Calculated properties

aminated monoclinic HfO2(001), with 3.8 bridging NH2 and 3.8 bridging OH per nm², surface Hf atom (bonded to 6 O; 1.7 Å below the adsorbate-free surface's top heavy atom) beside reacted O3 (split into HO2 (with H from the slab, on Hf) and H2NO (with NH2 from the slab, with no bond to the surface)), coverage 0.95 per nm² by HSE06 ΔSCF on r²SCAN+rVV10 geometries (remark: its lab check passed, but had no case like this; the surface is metastable, as it has a lower form; its calibration, in a metal, may not carry over; other products may be lower; less sure for a transition metal in a compound) => Hf 4f7/2 core-level binding energy (CLBE, from the surface's pre-adsorption vacuum level, aligned to one measured peak) 20.83 eV